1. GaN(0001), with three F for every four top Ga atoms, after adsorbing 5.7 HF per nm², 1.05 nm² cell: r2SCAN+rVV10 (remark: a rebuilt layer, which a real surface needn't reach; the polar slab has an unscreened field) average Bader charge on added F atoms bonded to 1 Ga and 1 H -0.74 e, mean d(F–Ga) for added F coordinated to 1 Ga and 1 H 1.908 Å, avg. F–H bond length, added F coordinated by 1 Ga and 1 H atoms 1.131 Å